Calculated properties

With r2SCAN, we obtain for Ag3AsS3 [C2/c] an average Ag Bader charge of 0.42 e, an average As Bader charge of 0.81 e and an average S Bader charge of -0.69 e. With r2SCAN, we obtain for hexagonal Hf₆BBi₂ [P-62m, #189] an average Hf Bader charge of 0.87 e, an average B Bader charge of -1.95 e and an average Bi Bader charge of -1.63 e. With r2SCAN, we obtain for tetragonal gallium phosphide [P4₂/mnm, #136] an average Ga Bader charge of 0.92 e and an average P Bader charge of -0.92 e. With r2SCAN, we obtain for tetragonal Al₄Pd₃RhLa₂ [P-4m2, #115] an average La Bader charge of 1.55 e, an average Rh Bader charge of -1.89 e, an average Pd Bader charge of -2.31 e and an average Al Bader charge of 1.43 e. With r2SCAN, we obtain for orthorhombic AgCaSrSi₃ [Fmmm, #69] an average Sr Bader charge of 1.39 e, an average Ca Bader charge of 1.42 e, an average Ag Bader charge of -0.73 e and an average Si Bader charge of -0.69 e. With r2SCAN, we obtain for Ba3Sb2(PO4)4 [C2/c] an average Ba Bader charge of 1.71 e, an average Sb Bader charge of 2.07 e, an average P Bader charge of 3.85 e and an average O Bader charge of -1.54 e. Calculations on orthorhombic PtPdV [Imm2, #44] with r2SCAN yield an average V Bader charge of 1.24 e, an average Pd Bader charge of -0.42 e and an average Pt Bader charge of -0.82 e. Calculations on tetragonal HgNaRb₂F₆ [I4/mmm, #139] with r2SCAN yield an average Rb Bader charge of 0.91 e, an average Na Bader charge of 0.90 e, an average Hg Bader charge of 1.58 e and an average F Bader charge of -0.72 e. With r2SCAN, we obtain for tetragonal InZnHf₂ [I4/mmm, #139] an average Hf Bader charge of 0.86 e, an average Zn Bader charge of -0.76 e and an average In Bader charge of -0.96 e. Calculations on monoclinic RhCa₂SrO₆ [P2₁/c, #14] with r2SCAN yield an average Sr Bader charge of 1.59 e, an average Ca Bader charge of 1.60 e, an average Rh Bader charge of 2.03 e and an average O Bader charge of -1.14 e. With r2SCAN, we obtain for Cs2H3AsSeO8 [P-1] an average Cs Bader charge of 0.92 e, an average H Bader charge of 0.65 e, an average As Bader charge of 2.80 e, an average Se Bader charge of 2.95 e and an average O Bader charge of -1.19 e. Calculations on purple plague (AuAl2) [Fm-3m] with r2SCAN yield an average Au Bader charge of -3.72 e and an average Al Bader charge of 1.86 e. With r2SCAN, we obtain for tetragonal Al₂VHf [P4/mmm, #123] an average Hf Bader charge of 0.71 e, an average V Bader charge of 0.19 e and an average Al Bader charge of -0.45 e. Calculations on tetragonal Cu₃PtSr₂Ge₄ [P-4m2, #115] with r2SCAN yield an average Sr Bader charge of 1.39 e, an average Pt Bader charge of -1.04 e, an average Cu Bader charge of -0.21 e and an average Ge Bader charge of -0.27 e. Calculations on monoclinic Sb₃Te₂S₂ [C2/m, #12] with r2SCAN+rVV10 yield an average Sb Bader charge of 0.82 e, an average Te Bader charge of -0.38 e and an average S Bader charge of -0.85 e. Calculations on orthorhombic FeZnCu₄Ge₂S₈ [Amm2, #38] with r2SCAN yield an average Cu Bader charge of 0.55 e, an average Zn Bader charge of 0.96 e, an average Fe Bader charge of 1.05 e, an average Ge Bader charge of 1.34 e and an average S Bader charge of -0.86 e. Calculations on monoclinic In₁₄Ru₅Y₁₆ [P2/m, #10] with r2SCAN yield an average Y Bader charge of 1.49 e, an average Ru Bader charge of -1.88 e and an average In Bader charge of -1.03 e. With r2SCAN, we obtain for tetragonal Hg₂RbCs₂F₇ [I4/mmm, #139] an average Cs Bader charge of 0.91 e, an average Rb Bader charge of 0.92 e, an average Hg Bader charge of 1.30 e and an average F Bader charge of -0.76 e. With r2SCAN+rVV10, we obtain for Sr2AgAu4Sb3 [P-4m2] an average Sr Bader charge of 1.46 e, an average Ag Bader charge of -0.03 e, an average Au Bader charge of -0.74 e and an average Sb Bader charge of 0.02 e. Calculations on trigonal PbSrBaBr₆ [P-31c, #163] with r2SCAN+rVV10 yield an average Ba Bader charge of 1.59 e, an average Sr Bader charge of 1.59 e, an average Pb Bader charge of 1.22 e and an average Br Bader charge of -0.73 e. With r2SCAN, we obtain for tetragonal Ga₃InBa [I4mm, #107] an average Ba Bader charge of 1.23 e, an average In Bader charge of -0.30 e and an average Ga Bader charge of -0.31 e. With r2SCAN, we obtain for orthorhombic InIr₂Ca₆ [Immm, #71] an average Ca Bader charge of 1.20 e, an average Ir Bader charge of -2.64 e and an average In Bader charge of -1.95 e. Calculations on rhombohedral Fe₉W₂Ta [R-3m, #166] with r2SCAN yield an average Ta Bader charge of 1.19 e, an average W Bader charge of 0.24 e and an average Fe Bader charge of -0.19 e. With r2SCAN, we obtain for monoclinic AmSiF₇ [P2₁, #4] an average Am Bader charge of 2.41 e, an average Si Bader charge of 3.43 e and an average F Bader charge of -0.83 e.